DFT results

With M06-SX, we obtain for BiSb3P4Se4 in P1 a calculated min. direct gap of 1.760 eV.